Simulation summary

Within r²SCAN+rVV10, the etch step (*Si)GeH2F + H(g) → *Si• + GeH3F(g) (H• breaking the last Ge-Si back bond, from the Ge side) on (111) surface of silicon with every outermost atom terminated by a single hydrogen atom (in-plane cell area of 1.15 nm²) (remark: not checked against measurements) is found to have an adsorption energy E_ads before reaction (negative = exothermic) of -0.04 eV, an energy of reaction for infinitely separated reactants and products of -0.80 eV, a ΔE_rxn from isolated reactants to adsorbed products (before desorption) of -1.04 eV and an E_des of the gaseous product of 0.25 eV.
The etch step (*O)3Si(OH) + HCl(g) → (*O)3SiCl + H2O(g) (HCl replacing OH) on α-quartz SiO2(10-10) with 7.6 vicinal silanols per nm² (in-plane cell area of 1.31 nm²) was studied in rev-vdW-DF2//r²SCAN+rVV10 (remark: not checked against measurements), where its adsorption energy E_ads before reaction (negative = exothermic) equals -0.38 eV, its energy of reaction for infinitely separated reactants and products equals 0.60 eV, its ΔE_rxn from isolated reactants to adsorbed products (before desorption) equals -0.01 eV and its E_des of the gaseous product equals 0.61 eV.